Calculations on the band of the Si-O stretch of O bonded to Hf and Si (mixed with the Hf-O stretch of O bonded to Hf and Si; one mode per cell) at the reacting site after the step O-H* + HfI4 → O-HfI3* + HI on (101)-oriented alpha-cristobalite SiO2 with 4.9 Q3 Si-OH surface sites per nm² (1.6 nm² per periodic cell) with PBEsol (remark: the product may have lower forms) yield a d_avg of the bonds involved in the stretching mode of 1.632 Å.